Computed values

α-cristobalite SiO2(101) with 4.9 × 10¹⁴ NH2 cm⁻², etch step (*O)2SiF2 + HF(g) + NH3(g) → (*O)SiF3 + *OH + NH3(g) (HF breaking the Si-O back bond, with NH3 as the proton's relay; once the site has reacted with 1 HF), 1.63 nm² cell by r2SCAN+rVV10 (remark: not checked against measurements; the surface is metastable, as it has a lower form) => pre-reaction coadsorption energy of the two molecules (negative values indicate binding) -1.30 eV, ΔE_rxn (separated reactants → separated products, best site found) -0.50 eV